Calculated properties

the pre-reactive complex for gas-phase ligand exchange between WOF$_{4}$ and SiH$_{2}$I$_{2}$ to form WOF$_{3}$I and SiH$_{2}$FI (singlet) was studied in ωB97X-D3(BJ), where its silicon–fluorine distance for the bond that the reaction forms equals 3.00 Å and its Si-F Mayer bond order (bond formed by the reaction) equals 0.02.